bare Cu(100), ordered monolayer of the thiol C18H38S (R-SH → RS* + ½ H2, R = octadecyl) / r2SCAN+rVV10 on rev-vdW-DF2 geometries (remark: not checked against measurements; without the metal adatoms that real thiolates bind; a small difference, which magnifies errors) / ΔE per added molecule (3.94 → 4.51 molecules/nm², ΔE < 0 favorable): -2.7 eV / ΔE per added molecule (4.51 → 5.26 molecules/nm², ΔE < 0 favorable): -3.4 eV